First-principles data

| Compound | Space group | Functional | Formation energy [eV/atom] |
|---|---|---|---|
| monoclinic silver cadmium scandium selenide AgCdScSe3 | Cm | PET-OMat-S (machine-learned potential) | -0.85 |